Task: estimate the SOGGA result for Sn8TeS7 in Cm (remark: doubtful: it includes the strain energy of another functional's geometry).
Answer: ΔEf -0.44 eV/atom

Q: What does GGA-PBEsol give for hexagonal Cu6Pt3NiSc6 in P-6 (under 1.5 GPa pressure)?
A: The DOS within ~0.4 eV of EF is 0.694 states/eV per atom.

Q: What does LAK give for tetragonal AlB4N5 in I-4m2 ((100)-plane biaxial strain: -0.5%)?
A: The direction-averaged hole mass mh (harmonic mean) is 0.965 m₀, the energy difference ΔE with respect to the unstrained lattice is 1.092 meV atom⁻¹ and the mean biaxial stress (tension positive) is -4.504 GPa.

Q: What does HSE06 give for monoclinic Pb2Zn2Ba3Ge2 in Cm?
A: The calculated bandgap is 0.00 eV.